We ran r²SCAN on In3Ga5 [P4/mmm] and found that its electrons per atom (filled shells, Ga 4p) is 1.7 and its band centre from the Fermi level (filled shells, Ga 4p) is -4.29 eV.
We ran r²SCAN on ZrMnGa [Amm2] and found that its electrons per atom (filled shells, Ga 4p) is 2.5 and its band centre from the Fermi level (filled shells, Ga 4p) is -3.26 eV.
When ZrTi2Ga2 [P4/mbm] is calculated with r²SCAN, the electrons per atom (filled shells, Ga 4p) is 2.5 and the band centre from the Fermi level (filled shells, Ga 4p) is -2.54 eV.
When V3Ru3Ir2 [Pmmm] is calculated with r²SCAN, the electrons per atom (filled shells, V 3d) is 3.8, the band centre from the Fermi level (filled shells, V 3d) is -2.21 eV, the electrons per atom (filled shells, Ru 4d) is 7.3, the band centre from the Fermi level (filled shells, Ru 4d) is -2.97 eV, the electrons per atom (filled shells, Ir 5d) is 7.9 and the band centre from the Fermi level (filled shells, Ir 5d) is -3.53 eV.
We ran r²SCAN+rVV10 on ordered BaTe0.8S0.2 [Immm] and found that its electrons per atom (filled shells, Ba 5p) is 6.0, its band centre from the valence band top (filled shells, Ba 5p) is -12.50 eV, its electrons per atom (filled shells, Te 5s) is 1.9, its band centre from the valence band top (filled shells, Te 5s) is -9.30 eV, its electrons per atom (filled shells, Te 5p) is 5.4 and its band centre from the valence band top (filled shells, Te 5p) is -0.99 eV.
When Rb2CuMnI6 [Cm] is calculated with r²SCAN+U+rVV10, the electrons per atom (filled shells, I 5p) is 5.5 and the band centre from the Fermi level (filled shells, I 5p) is -1.95 eV.
We ran r²SCAN on Sc3Pd2PtGa3 [P-62m] and found that its electrons per atom (filled shells, Sc 3d) is 1.8, its band centre from the Fermi level (filled shells, Sc 3d) is -2.19 eV, its electrons per atom (filled shells, Pd 4d) is 9.2, its band centre from the Fermi level (filled shells, Pd 4d) is -3.71 eV, its electrons per atom (filled shells, Pt 5d) is 8.9 and its band centre from the Fermi level (filled shells, Pt 5d) is -3.82 eV.
When C9H8N2O7S [P-1] is calculated with r²SCAN+rVV10, the electrons per atom (filled shells, C 2p) is 2.7, the band centre from the valence band top (filled shells, C 2p) is -5.31 eV, the electrons per atom (filled shells, H 1s) is 0.5, the band centre from the valence band top (filled shells, H 1s) is -6.70 eV, the electrons per atom (filled shells, O 2p) is 4.7 and the band centre from the valence band top (filled shells, O 2p) is -3.45 eV.
We ran r²SCAN+rVV10 on Cu2SiTe3 [Fdd2] and found that its electrons per atom (filled shells, Cu 3d) is 9.8, its band centre from the valence band top (filled shells, Cu 3d) is -2.75 eV, its electrons per atom (filled shells, Si 3p) is 2.5, its electrons per atom (filled shells, Te 5s) is 1.8, its band centre from the valence band top (filled shells, Te 5s) is -12.21 eV and its electrons per atom (filled shells, Te 5p) is 4.4.
When Cs2Pu2HfSe6 [C2/m] is calculated with r²SCAN+rVV10, the electrons per atom (filled shells, Cs 5p) is 6.0, the band centre from the valence band top (filled shells, Cs 5p) is -9.30 eV, the electrons per atom (filled shells, Pu 6d) is 2.0, the electrons per atom (filled shells, Pu 5f) is 5.3, the band centre from the valence band top (filled shells, Pu 5f) is -0.85 eV and the electrons per atom (filled shells, Hf 5d) is 2.5.
We ran r²SCAN on MgNi4Al3 [P4/mmm] and found that its electrons per atom (filled shells, Ni 3d) is 9.0, its band centre from the Fermi level (filled shells, Ni 3d) is -2.23 eV, its electrons per atom (filled shells, Al 3p) is 2.5 and its band centre from the Fermi level (filled shells, Al 3p) is -4.44 eV.
When Hf3Co [Imm2] is calculated with r²SCAN, the electrons per atom (filled shells, Hf 5d) is 3.1, the band centre from the Fermi level (filled shells, Hf 5d) is -1.75 eV, the electrons per atom (filled shells, Co 3d) is 7.8 and the band centre from the Fermi level (filled shells, Co 3d) is -2.09 eV.